First-principles data

Compound; Space group; Method; Result
CsBeVO4; P6_3; r²SCAN+rVV10; enthalpy of formation -2.7 eV atom⁻¹
ordered Mg0.5Zn0.5S; R-3m; r²SCAN+rVV10; enthalpy of formation -1.2 eV atom⁻¹
CaIr4Ge4; I422; r²SCAN; "crystallographic density Dx 10.91 g/cm^3; signed distance to the hull of all other phases (positive above) 271 meV atom⁻¹; cohesive energy 5.41 eV atom⁻¹; D(EF) 0.55 per eV per atom"
RbAu; Pm-3m; GGA-PBE; magnetic moment 0.0 μ_B/atom